First-principles data

crystal; symmetry; case; functional; remark; highest Γ-point phonon frequency [cm^-1]
BeCd₃O₄; I-42m; -; GGA-PBEsol; without LO-TO splitting; 643
Hf₂ZrSSe₅; Cm; -; r2SCAN+D3(BJ); without LO-TO splitting; 294
In₄N₂PBi; P3m1; -; HSE; without LO-TO splitting; 605
YLuInO₂; I4mm; -; MACE-MPA-0 (machine-learned potential); without LO-TO splitting; 489
Cu₃Ga; I4/mmm; -; MACE-MPA-0 (machine-learned potential); without LO-TO splitting; 212
BAl₃P₃As; P3m1; -; SevenNet-l3i5 (machine-learned potential); without LO-TO splitting; 727
CuAuSn; I4/mmm; -; MACE-MPA-0 (machine-learned potential); without LO-TO splitting; 159
RhAlCl₆; C2; -; HSE06+D3; without LO-TO splitting; 391
Na₂BeGeSe₃S; P1; under biaxial strain of -1.5% in the (001) plane; r²SCAN; without LO-TO splitting; 532
V₅Cu; Cmmm; -; HSE; without LO-TO splitting; 315
BiAsTe; C2/m; under 1 GPa pressure; rev-vdW-DF2; without LO-TO splitting; 208
NiGeO₃; R-3; -; r²SCAN; without LO-TO splitting; 697
Pt₂AgCu; P4mm; -; PET-OMAD-S (machine-learned potential); without LO-TO splitting; 217
SnGe; P-6m2; -; r²SCAN; without LO-TO splitting; 262
AlFeO₃; Amm2; -; r²SCAN; "not the ground state; doubtful; without LO-TO splitting"; 738
Ta₂GeSi₃; C2; -; GGA-PBEsol; without LO-TO splitting; 397